Calculated properties

| Compound | Symmetry | Method | Result |
|---|---|---|---|
| Sc₂CaS₄ | Fd3̄m | r²SCAN | main component V_zz of the EFG tensor at Ca 0.00 ×10²¹ V/m²; main component V_zz of the EFG tensor at Sc -1.26 ×10²¹ V/m²; quadrupole asymmetry parameter for scandium 0.00; Sc NQCC (absolute value) 6.73 MHz; highest nuclear quadrupole resonance frequency of scandium 1.44 MHz; main component V_zz of the EFG tensor at S -1.85 ×10²¹ V/m² |
| ZnC₆H₂O₄N₂·2H₂O | P1̄ | r²SCAN+rVV10 | main component V_zz of the EFG tensor at Zn 3.04 ×10²¹ V/m²; quadrupole asymmetry parameter for zinc 0.90; Zn NQCC (absolute value) 8.96 MHz; highest nuclear quadrupole resonance frequency of zinc 2.41 MHz; main component V_zz of the EFG tensor at N -8.21 ×10²¹ V/m²; quadrupole asymmetry parameter for nitrogen 0.43 |
| Mn2BiTe | P-6m2 | r²SCAN | main component V_zz of the EFG tensor at Mn -0.91 ×10²¹ V/m²; quadrupole asymmetry parameter for manganese 0.00; Mn NQCC (absolute value) 7.29 MHz; highest nuclear quadrupole resonance frequency of manganese 2.19 MHz; main component V_zz of the EFG tensor at Bi -51.6 ×10²¹ V/m²; quadrupole asymmetry parameter for bismuth 0.00 |
| Zr₂Gd₂O₅Se₂ | I4/mmm | r²SCAN | main component V_zz of the EFG tensor at Gd 5.83 ×10²¹ V/m²; quadrupole asymmetry parameter for gadolinium 0.00; Gd NQCC (absolute value) 179 MHz; highest nuclear quadrupole resonance frequency of gadolinium 89.6 MHz; main component V_zz of the EFG tensor at Zr 5.09 ×10²¹ V/m²; quadrupole asymmetry parameter for zirconium 0.00 |
| AuPt₉Ni₂ | P4/mmm | r²SCAN | main component V_zz of the EFG tensor at Ni 4.84 ×10²¹ V/m²; quadrupole asymmetry parameter for nickel 0.00; Ni NQCC (absolute value) 19.0 MHz; highest nuclear quadrupole resonance frequency of nickel 9.48 MHz |
| Y2SbP | R-3m | r²SCAN+rVV10 | main component V_zz of the EFG tensor at Y 0.17 ×10²¹ V/m²; quadrupole asymmetry parameter for yttrium 0.00; main component V_zz of the EFG tensor at Sb -0.74 ×10²¹ V/m²; quadrupole asymmetry parameter for antimony 0.00; Sb NQCC (absolute value) 9.66 MHz; highest nuclear quadrupole resonance frequency of antimony 2.90 MHz |
| NiTeF₆ | R3̄ | r²SCAN+U | main component V_zz of the EFG tensor at F 12.3 ×10²¹ V/m²; quadrupole asymmetry parameter for fluorine 0.25 |
| aragonite-type neodymium orthoborate | - | r²SCAN | main component V_zz of the EFG tensor at B 2.74 ×10²¹ V/m²; quadrupole asymmetry parameter for boron 0.05; B NQCC (absolute value) 2.69 MHz; highest nuclear quadrupole resonance frequency of boron 1.34 MHz |
| YZr3Zn4 | R-3m | r²SCAN | main component V_zz of the EFG tensor at Y 1.26 ×10²¹ V/m²; quadrupole asymmetry parameter for yttrium 0.00 |
| CaMgSc4O8 | R3m | r²SCAN | main component V_zz of the EFG tensor at Ca -1.60 ×10²¹ V/m²; quadrupole asymmetry parameter for calcium 0.00; Ca NQCC (absolute value) 1.58 MHz; highest nuclear quadrupole resonance frequency of calcium 0.338 MHz; main component V_zz of the EFG tensor at Mg 0.63 ×10²¹ V/m²; quadrupole asymmetry parameter for magnesium 0.00 |
| ZnAg₃Pd₄ | I4/mmm | r²SCAN | main component V_zz of the EFG tensor at Pd -1.98 ×10²¹ V/m²; quadrupole asymmetry parameter for palladium 0.84; Pd NQCC (absolute value) 31.6 MHz; highest nuclear quadrupole resonance frequency of palladium 8.58 MHz; main component V_zz of the EFG tensor at Zn 0.29 ×10²¹ V/m²; quadrupole asymmetry parameter for zinc 0.00 |
| Hf2In | I4/mmm | r²SCAN | main component V_zz of the EFG tensor at In -12.6 ×10²¹ V/m²; quadrupole asymmetry parameter for indium 0.00; In NQCC (absolute value) 236 MHz; highest nuclear quadrupole resonance frequency of indium 39.3 MHz |